With DFT-r2SCAN, we obtain for orthorhombic ScAsSe (Pnma) an E_form of the lowest-energy stoichiometric antisite pair of 3.53 eV.
With BEEF-vdW, on RPBE's structures, we obtain for the (10-10) surface of TiMoGaC (P-3m1) an adsorption energy ΔE_H calculated with the BEEF-vdW functional of -0.45 eV, an OH adsorption energy (BEEF-vdW) of -1.41 eV and a BEEF-vdW adsorption energy difference E_ads(H) − E_ads(OH) of 0.95 eV.
Calculations on NaSnN (P63mc) with HSE06+D3 yield a magnetic moment per atom of 0.00 Bohr magnetons per atom.
Calculations on the (11-20) 15R-ZnS surface with DFT-r2SCAN yield an ionisation energy of 6.39 eV. In experiments on ZnS (phase not stated), the ionisation energy is 7.5 eV (photothreshold).
With r2SCANh, we obtain for orthorhombic TbPdAs (Pnma) a formation energy of -1.40 eV/atom.
With DFT-r2SCAN, we obtain for rhombohedral Ag8RhV7F48 (R-3) (remark: the magnetic order is undecided) a magnetic moment per atom of 0.03 Bohr magnetons per atom.
Calculations on Sb2SiTe4 (R-3m) with HSE06 with spin-orbit coupling yield a calculated Eg of 0.10 eV.
With r2SCAN+U, we obtain for trigonal LaFeTeO6 (P-31c) a largest local moment of 4.02 μ_B, a magnetic polarization J of 0.00 T and a ferromagnetic stabilization energy relative to the lowest competing magnetic order of -3 meV per magnetic atom.
Calculations on the (0001) trigonal As3TeSe2 surface (P-3m1) with r2SCAN+D4 yield a surface energy γ of 0.14 J m-2.
Calculations on RbLiS (P4/nmm) with r2SCAN+rVV10 yield a formation energy of -1.41 eV/atom.
Calculations on the (001) tetragonal Ba3Hf2O7 surface (I4/mmm) with DFT-r2SCAN yield an Ead of NH3 on a metal(loid) cation of -0.60 eV.
Calculations on tetragonal Sc5Rh4Si10 (P4/mbm) with DFT-r2SCAN yield a rigidity modulus of 64 GPa and a modulus of elasticity of 165 GPa.